TlSi3BO8 [P-1]; r2SCAN; VB1–VB2 splitting 0.04 eV
K2PdPo2 [Immm]; r2SCAN+rVV10; VB1–VB2 splitting 0.36 eV
K2PtSeS [Imm2]; r2SCAN+rVV10; VB1–VB2 splitting 0.65 eV
Li3Tb2DyS6 [C2/m]; r2SCAN; VB1–VB2 splitting 0.08 eV
Fr3Cd2Cl7 [I4/mmm]; r2SCAN+rVV10; VB1–VB2 splitting 0.00 eV
C8H8Cl2O6 [P2_1/c]; r2SCAN+rVV10; VB1–VB2 splitting 0.08 eV
C14H12O8S [P-1]; r2SCAN+rVV10; VB1–VB2 splitting 0.23 eV
cesium rubidium magnesium hydride Cs2RbMgH5 [Immm]; r2SCAN; VB1–VB2 splitting 0.32 eV